- TiSnF8 (Cmmm): DFT (LDA) calculated direct band gap 3.632 eV
- Cu3BrI2 (Imm2), (100) face, 8.5 Å thick film: PW91 calculated direct band gap 1.323 eV